DFT results

compound; space group; case; method; remark; result
AlAs; F-43m; 1/6[11-2](111) slip, glide set, on the plane adjacent to a pre-existing intrinsic stacking fault, as in twinning; LDA on r²SCAN geometries; not checked against measurements; "unstable stacking energy measured from the perfect lattice, with relaxation only perpendicular to the slip plane 1347 mJ/m²; GSFE at full slip relative to the perfect crystal, out-of-plane relaxation only 15.2 mJ/m²"
Ni2Si; Pnma; slip by [100] on (001), between atomic planes 0.64 Å apart, axes b < a < c; r2SCAN; not checked against measurements; "γ_us (normal relaxation only) 1562 mJ/m²; normalised shear displacement at the peak of the γ-line, out-of-plane relaxation only 0.62; τ_max (relaxed only along the normal) 15.56 GPa"
AlNi; Pm-3m; shear displacement by [001] across the (110) plane, 3% compressive strain normal to the plane, including the work done against the constant normal stress; RPBE on r²SCAN geometries; not checked against measurements; γ_us (normal relaxation only) 1539 mJ/m²
AlSb; F-43m; 1/6[11-2](111) slip, glide set, p = 10×10²⁰ cm⁻³; PBEsol on r²SCAN geometries; not checked against measurements; "γ_us (normal relaxation only) 824 mJ/m²; γ-surface energy at the full slip vector, atoms relaxed only perpendicular to the slip plane 17.0 mJ/m²"
WC; P-6m2; 1/3[2-1-10](01-10) slip; PBEsol on r²SCAN geometries; not checked against measurements; γ_us (normal relaxation only) 4916 mJ/m²
ZnTe; F-43m; 1/2[1-10](111) slip, shuffle set, p = 10×10²⁰ cm⁻³; PBEsol on r²SCAN geometries; not checked against measurements; unstable stacking fault energy γ_usf with in-plane relaxation also allowed 619 mJ/m²
Mg; P63/mmc; 1/3[2-1-10](0001) slip; RPBE on r²SCAN geometries; not checked against measurements; γ_us (normal relaxation only) 258 mJ/m²
HfSi2; Cmcm; shear displacement by [100] across the (001) plane, interplanar spacing at the slip plane 1.82 Å, lattice parameters c < a < b; RPBE on r²SCAN geometries; not checked against measurements; unstable stacking fault energy γ_usf with in-plane relaxation also allowed 1209 mJ/m²
InN; P63mc; slip by 1/3[-12-10] on (10-10), between atomic planes 2.05 Å apart, with 2×10²⁰ free electrons per cm³; HSE06 on r²SCAN geometries; "not checked against measurements; the cell has little or no gap"; γ_us (normal relaxation only) 1632 mJ/m²
Ga2O3; C2/m; shear displacement by [010] across the (-201) plane, sheared between atomic layers spaced 1.07 Å, unit-cell edges in the order b < c < a; PBEsol on r²SCAN geometries; not checked against measurements; γ_us (normal relaxation only) 1230 mJ/m²
SiC; F-43m; 1/2[1-10](111) slip, shuffle set, normal strain of −3% (negative = compressive), energies as enthalpies at that constant normal stress; LDA on r²SCAN geometries; not checked against measurements; unstable stacking fault energy γ_usf with in-plane relaxation also allowed 3444 mJ/m²
AlFe; Pm-3m; 1/2[1-11](110) slip; PBEsol on r²SCAN geometries; not checked against measurements; unstable stacking fault energy γ_usf with in-plane relaxation also allowed 838 mJ/m²
CdTe; F-43m; 1/2[1-10](111) slip, shuffle set, 3% tensile strain normal to the slip plane, including work against the constant normal stress; r2SCAN; not checked against measurements; "γ_us (normal relaxation only) 495 mJ/m²; normalised shear displacement at the peak of the γ-line, out-of-plane relaxation only 0.5; τ_max (relaxed only along the normal) 3.59 GPa"
Ag3Sn; Pmmn; slip by [100] on (010), between atomic planes 2.40 Å apart, axes b < c < a; PBEsol on r²SCAN geometries; not checked against measurements; unstable stacking fault energy γ_usf with in-plane relaxation also allowed 271 mJ/m²
TiO2; P42/mnm; slip by [110] on (001), between atomic planes 1.48 Å apart; r2SCAN; "not checked against measurements; a relaxation didn't converge; the crystal is soft or unstable, so it depends on the cell's height; the crystal came apart on this path, so it's no barrier to slip"; "γ_us (normal relaxation only) 3458 mJ/m²; normalised shear displacement at the peak of the γ-line, out-of-plane relaxation only 0.5; τ_max (relaxed only along the normal) 23.05 GPa"
InAs; F-43m; 1/2[1-10](111) slip, on the shuffle plane, electron density n_e = 2×10²⁰ /cm³ (free carriers); PBEsol on r²SCAN geometries; not checked against measurements; γ_us (normal relaxation only) 722 mJ/m²
TiB2; P6/mmm; shear displacement by [0001] across the (11-20) plane, interplanar spacing 1.51 Å at the slip plane; PBEsol on r²SCAN geometries; not checked against measurements; γ_us (normal relaxation only) 4799 mJ/m²
Ge; Fd-3m; 1/2[1-10](111) slip, shuffle plane, 2% in-plane biaxial tension; PBEsol on r²SCAN geometries; not checked against measurements; γ_us (normal relaxation only) 1251 mJ/m²
GaP; F-43m; slip by 1/6[11-2] on (111), in the glide set, beside an intrinsic fault, as in twinning; LDA on r²SCAN geometries; not checked against measurements; "unstable stacking energy measured from the perfect lattice, with relaxation only perpendicular to the slip plane 1500 mJ/m²; GSFE at full slip relative to the perfect crystal, out-of-plane relaxation only 34.4 mJ/m²"
NbAs; I41md; shear displacement by [010] across the (001) plane, interplanar spacing 1.97 Å at the slip plane; r2SCAN; not checked against measurements; "γ_us (normal relaxation only) 1941 mJ/m²; normalised shear displacement at the peak of the γ-line, out-of-plane relaxation only 0.5; τ_max (relaxed only along the normal) 18.58 GPa"
Ti; P63/mmc; 1/3[-12-10](10-10) slip, 2% in-plane biaxial tension (strain); PBEsol on r²SCAN geometries; not checked against measurements; unstable stacking fault energy γ_usf with in-plane relaxation also allowed 347 mJ/m²
NiSi2; Fm-3m; shear displacement by [100] across the (001) plane, interlayer gap 1.39 Å at the cut, equibiaxial compressive strain of 2% within the slip plane; r2SCAN; not checked against measurements; "γ_us (normal relaxation only) 1770 mJ/m²; normalised shear displacement at the peak of the γ-line, out-of-plane relaxation only 0.42; τ_max (relaxed only along the normal) 16.99 GPa"
BP; F-43m; slip by 1/6[11-2] on (111), in the glide set; r2SCAN; not checked against measurements; "γ_us (normal relaxation only) 2890 mJ/m²; normalised shear displacement at the peak of the γ-line, out-of-plane relaxation only 0.5; τ_max (relaxed only along the normal) 53.15 GPa; γ-surface energy at the full slip vector, atoms relaxed only perpendicular to the slip plane 75.3 mJ/m²"
AlN; P63mc; 1/3[-12-10](10-10) slip, interlayer gap 1.78 Å at the cut, equibiaxial compressive strain of 2% within the slip plane; HSE06 on r²SCAN geometries; not checked against measurements; γ_us (normal relaxation only) 2446 mJ/m²
HfB2; P6/mmm; 1/3[11-20](0001) slip, interplanar spacing 1.74 Å at the slip plane; RPBE on r²SCAN geometries; not checked against measurements; unstable stacking fault energy γ_usf with in-plane relaxation also allowed 2863 mJ/m²
Ru; Fm-3m; 1/2[1-10](110) slip; LDA on r²SCAN geometries; not checked against measurements; γ_us (normal relaxation only) 1582 mJ/m²
Os; P63/mmc; 1/3[-1-123](11-22) slip; RPBE on r²SCAN geometries; not checked against measurements; unstable stacking fault energy γ_usf with in-plane relaxation also allowed 2705 mJ/m²
GaN; P63mc; 1/3[1-100](0001) slip, glide set, 3% normal extension of the slip plane, enthalpy-type fault energy at the fixed normal stress this strain produces; LDA on r²SCAN geometries; not checked against measurements; "γ_us (normal relaxation only) 1760 mJ/m²; γ-surface energy at the full slip vector, atoms relaxed only perpendicular to the slip plane 35.8 mJ/m²"
BeTe; F-43m; 1/6[11-2](111) slip, glide set, on the plane adjacent to a pre-existing intrinsic stacking fault, as in twinning; HSE06 on r²SCAN geometries; not checked against measurements; "unstable stacking energy measured from the perfect lattice, with relaxation only perpendicular to the slip plane 886 mJ/m²; GSFE at full slip relative to the perfect crystal, out-of-plane relaxation only 23.5 mJ/m²"
RuTi; Pm-3m; slip by [001] on (100); r2SCAN; not checked against measurements; "γ_us (normal relaxation only) 2641 mJ/m²; normalised shear displacement at the peak of the γ-line, out-of-plane relaxation only 0.5; τ_max (relaxed only along the normal) 28.45 GPa"
Re; P63/mmc; 1/3[-12-10](10-10) slip, 3% compressive strain normal to the plane, including the work done against the constant normal stress; RPBE on r²SCAN geometries; not checked against measurements; γ_us (normal relaxation only) 1356 mJ/m²
InP; F-43m; 1/2[1-10](111) slip, on the shuffle plane, electron density n_e = 2×10²⁰ /cm³ (free carriers); PBEsol on r²SCAN geometries; not checked against measurements; unstable stacking fault energy γ_usf with in-plane relaxation also allowed 747 mJ/m²